Pt2Pd2GeSi3 [Pm, no. 6], (001)-plane biaxial strain: +2%, cell clamped out of plane; PET-OMAD-S (machine-learned potential); E(ε) − E(0) 12.64 meV atom⁻¹; ⟨σ_∥⟩ (tension positive) 6.470 GPa
HfSSe [P3m1, no. 156], under biaxial strain of +1% in the (0001) plane; HSE06; calculated smallest direct gap 2.405 eV
W2Se3Te [P3m1], -2% uniaxial strain along [11-20]; optB88-vdW (remark: doubtful); effective mass of electrons 0.54 mₑ
HgCdS2 [P63mc], +1.5% shear strain between [0001] and [11-20]; Stillinger-Weber (force field); E(ε) − E(0) 0.516 meV atom⁻¹; shear stress τ 0.435 GPa
Ca4PSbO [Cmcm], Amm2 order with 78% unlike pairs; PBEsol; enthalpy of formation -1.68 eV atom⁻¹
Au3P [P-3m1, no. 164]; SevenNet-l3i5 (machine-learned potential); second-order elastic constant C11 116.4 GPa; second-order elastic constant C12 163.0 GPa; second-order elastic constant C13 90.17 GPa; second-order elastic constant C33 80.69 GPa; second-order elastic constant C44 4.55 GPa
ordered Cd0.5Hg0.5I2 [P-4m2, no. 115]; PBEsol+D3(BJ); effective mass of electrons 0.19 mₑ
Li2MnMo3O8 [P6_3mc, no. 186]; AM05; magnetization M 0.36 μB/atom
BaMn2HfO6 [R3]; PET-OMat-S (machine-learned potential); second-order elastic constant C44 39.89 GPa; Poisson's ratio from the Hill-averaged bulk and shear moduli 0.290; polycrystalline longitudinal elastic wave velocity v_l 5.218 km/s; S-wave velocity of the polycrystalline material 2.840 km/s; θ_D^el 401.6 K
α-quartz SiO2 [P3221], +1% biaxial strain in the (0001) plane, other dimensions held; PBEsol; effective mass of electrons 0.50 mₑ; vs measured: SiO2 (amorphous): electron mass 0.5 m_e (film, tunnelling effective mass, thermally grown thin oxide, Fowler-Nordheim tunnelling)
In2Al5 [C2/m, no. 12], under biaxial strain of -0.5% in the (100) plane; PBEsol; calculated bandgap 0.00 eV
Nb2O5 [Pmm2], +1% biaxial strain in the (010) plane, other dimensions held; LDA; effective mass of electrons 0.55 mₑ; vs measured: unstrained Nb2O5 (phase not stated): electron mass 3 m_e (density-of-states)
TaTi3Si3Ge [Pm], +3.6% shear strain between [100] and [010]; PBEsol; mean nearest-neighbour (NN) spacing 2.574 Å; shortest Ta–neighbor distance in the first coordination shell 2.576 Å; first-shell Ta bond distance (max.) 2.945 Å
CoPt2NiAl4 [I4mm, no. 107]; LDA; magnetization M 0.00 μB/atom
MgZnO2 [Cm], at 3 GPa; rigid-ion Morse (force field) (remark: without LO-TO splitting); ω_max(Γ) 662 cm-1
IrCoCu4Al6 [P2/m], at 12 GPa; PBEsol; first-shell Cu bond distance (max.) 2.388 Å; dilatation ΔV/V -7.007 %